Calculated properties

Ge3MoSe6 in P-1 was studied in r²SCAN+rVV10, where its calculated smallest direct band-gap energy E<sub>g</sub>,dir equals 0.80 eV.
Li3MnAl3O7 in Cm was studied in r²SCAN+U, where its calculated smallest direct band-gap energy E<sub>g</sub>,dir equals 4.18 eV.
Within DFT (r2SCAN), the (001) facet of Hf<sub>8</sub>C<sub>2</sub>N<sub>3</sub> in C2/m is found to have an electron work function of 3.86 eV.
Within DFT (r2SCAN), Ti6Ge in C2/c is found to have a calculated bandgap energy of 0.00 eV.
Within r²SCAN+U+rVV10, MnFeO<sub>2</sub>(OH) in P-1 is found to have a calculated bandgap energy of 1.09 eV.
LiPb<sub>4</sub>MnTa<sub>5</sub>S<sub>11</sub> in R3m was studied in r²SCAN+rVV10 (remark: the magnetic order is undecided), where its largest atom-resolved magnetic moment equals 3.84 Bohr magnetons, its saturation magnetic polarisation J<sub>s</sub> equals 0.00 T and its magnitude of the spin polarisation of the Fermi-level density of states equals 0.00 %.
Experimentally, SrB4O7 (Pmn21) has a formation enthalpy of -3332.6 kJ/mol (orthorhombic, 298 K). SrB4O7 in Pmn21 was studied in hybrid DFT (HSE06), where its formation energy from the elements equals -2.73 eV atom⁻¹.
Fe<sub>2</sub>MoO<sub>4</sub> in C2/m (start: HSE06) was studied in DFT (HSE06), where its E<sub>g</sub> (HSE06 starting point for G₀W₀) equals 1.75 eV.
Ag2CuSbO4 in P4122 was studied in r²SCAN+rVV10, where its formation energy from the elements equals -0.82 eV atom⁻¹.
Within r²SCAN+U, Ni2IrO5 in Pnna is found to have a largest atom-resolved magnetic moment of 1.44 Bohr magnetons, a saturation magnetic polarisation J<sub>s</sub> of 0.20 T and a magnitude of the spin polarisation of the Fermi-level density of states of 40 %.
Within DFT (r2SCAN), Li<sub>2</sub>NbO<sub>3</sub> in Immm is found to have a formation energy from the elements of -2.54 eV atom⁻¹.
Experimentally, CrSi2 (P6222) has a work function of 3.9 eV (approximate mid-value of reported values). The (101) facet of CrSi<sub>2</sub> in I4/mmm (no spin) was studied in DFT (PBEsol), where its electron work function equals 4.98 eV.
Within DFT (r2SCAN), Zn<sub>2</sub>(SeO<sub>3</sub>)(SeO<sub>4</sub>) in P1 is found to have an average volume per atom of 14.2 A^3/atom.
Within spin-polarised G0W0@HSE06 (with r²SCAN+U's spin-orbit coupling added), MnTeO<sub>3</sub> in Pnma (start: HSE06) is found to have an E<sub>g</sub> (HSE06+G0W0+SOC) of 4.86 eV, a conduction-band-edge exchange splitting ΔE<sub>ex</sub> (G₀W₀/HSE06 + SOC) of 0.00 eV and an offset of the lowest unoccupied d level above the conduction band edge from HSE06-based G₀W₀ including spin-orbit coupling of 1.80 eV.
GeSb<sub>2</sub>Se<sub>7</sub> in P-1 was studied in r²SCAN+rVV10, where its ρ<sub>calc</sub> equals 4.96 g/cm^3, its energy relative to competing phases equals 85 meV per atom and its cohesive energy equals 3.01 eV atom⁻¹.
Ni<sub>3</sub>Mo<sub>5</sub>N<sub>8</sub> in P6<sub>3</sub>/mmc was studied in DFT (r2SCAN), where its calculated bandgap energy equals 0.00 eV.
Within r²SCAN+U+rVV10, CoInF<sub>7</sub> in P2<sub>1</sub> is found to have a calculated smallest direct band-gap energy E<sub>g</sub>,dir of 1.85 eV.
Cu<sub>2</sub>Cd<sub>3</sub>O<sub>5</sub> in C2/c (start: HSE06) was studied in G0W0@HSE06, where its bandgap from single-shot GW on top of HSE06 equals 1.44 eV, its spin-conserving E<sub>g</sub>^dir (G0W0/HSE06) equals 1.73 eV, its exchange splitting of the conduction band minimum from G0W0 on top of HSE06 equals 0.18 eV and its VBM spin splitting (G0W0, HSE06 starting point) equals 0.66 eV.
Within r²SCAN+U, Cu<sub>3</sub>Ru<sub>4</sub>O<sub>12</sub> in Im-3 is found to have a G of 109 GPa and a modulus of elasticity in tension of 283 GPa.
Within r²SCAN+U, Cu<sub>8</sub>W<sub>3</sub>MoTc<sub>4</sub>O<sub>24</sub> in R-3 is found to have a bulk modulus B<sub>0</sub> of 226 GPa.
Within DFT (r2SCAN), OsNbO4 in Pca21 is found to have a formation energy from the elements of -2.01 eV atom⁻¹.
Within DFT (PBEsol), Ba2V5As5 in I4/m is found to have a ρ<sub>calc</sub> of 5.95 g/cm^3, an energy relative to competing phases of 120 meV per atom and a D(E<sub>F</sub>) of 0.66 per eV per atom.
Within DFT (r2SCAN), Ba<sub>2</sub>NiGe<sub>2</sub>P<sub>5</sub> in P2<sub>1</sub>/c is found to have a ρ<sub>calc</sub> of 4.42 g/cm^3, an energy relative to competing phases of 66 meV per atom, a cohesive energy of 4.01 eV atom⁻¹ and a D(E<sub>F</sub>) of 0.19 per eV per atom.
The (001) surface of Er3Ni4Ge4 in Immm (no spin) was studied in DFT (r2SCAN), where its γ<sub>surf</sub> equals 1.44 J/m².